Calculated properties

Compound & Case & Functional & Remark & Defect segregation energy, E$_{seg}$, from the MoSi$_{2}$ bulk to the boundary (negative for attraction) [eV] \\
\hline
diffusion of the Si vacancy along the coincidence interface of tetragonal MoSi2(110) with TiN(001) & matched at 6:12 surface cells, rotated by 1.7°, TiN strained by 2.7% and -3.8% & PBEsol & the same calculation in r2SCAN missed its lab check; an idealized interface & -1.52 \\
diffusion of the pair of substitutional C and a vacancy on Si sites along the coincidence interface of tetragonal MoSi2(110) with Ta-terminated WC-type TaN(0001) & matched at 4:9 surface cells, rotated by 0.1°, TaN strained by 2.8% and 2.5% & PBEsol & the same calculation in r2SCAN missed its lab check; an idealized interface; may be too low, as the bulk's cell is small & -3.23 \\